First-principles data

At the r2SCAN+rVV10 level, an O atom (in C7H17HfN2O2; bonded to C and Hf; one of 2 alike) of the adsorbed product of the step O-Hf(NEtMe)3* + HCOOH → O-Hf(NEtMe)2(O2CH)* + HNEtMe (earlier: Hf(NEtMe)4 binds at O-H and loses NEtMe as HNEtMe) on α-cristobalite SiO2(101) with 4.9 single silanols per nm² (coverage 0.61 per nm²) (remark: the product may have lower forms) shows a bond length O-C of 1.27 Å, a bond length O-Hf of 2.23 Å and a height above the adsorbate-free surface's top heavy atom of 2.8 Å.